Simulation summary

Calculations on cubic Ca3AsCl3 (Pm-3m) with a calculation of masses (PBEsol's bands fitted to HSE06's, without spin-orbit coupling) yield an assured density-of-states mass of the electrons in HSE06 of 1.27 mₑ.